Hf3BN in R-3m; r2SCAN; ΔHf -1.1 eV/atom
ReUC2 in Pnma; r2SCAN; computed energy band gap 0.0 eV
VCl4 in P2/m; r2SCAN+U+rVV10; ΔHf -1.2 eV/atom
Ru2Sm in Fd-3m; PBE; ΔHf -0.2 eV/atom
ordered RbNa0.5Li0.5Te in Pccm; r2SCAN+rVV10; net magnetization 0.0 μ_B/atom
AlNiAc2O6 in I4/mmm; r2SCAN+U; mass density 8.97 g/cc; E_compound − E_competing phases 38 meV/atom
Rb2Te5 in C2/m; HSE06; computed energy band gap 0.8 eV
Li4ScMgBi3 in R3m; r2SCAN+rVV10; mass density 5.92 g/cc; E_compound − E_competing phases 24 meV/atom; cohesive energy (E_coh) 2.86 eV/atom
InNa3Rb2S4 in P42/mcm; PBE; ΔHf -1.0 eV/atom
Be2Li5N3 in P-1; r2SCAN; ΔHf -0.7 eV/atom
Al4Sc2O9 in P-3c1; r2SCAN; net magnetization 0.0 μ_B/atom
monoclinic KOH in P21; PBE; mass density 2.14 g/cc; E_compound − E_competing phases -164 meV/atom; cohesive energy (E_coh) 3.41 eV/atom; vs experiment: KOH (P21/m): density 2.1 g/cm³ (specific gravity), cohesive energy 980.82 kJ/mol (enthalpy of atomisation at 298 K)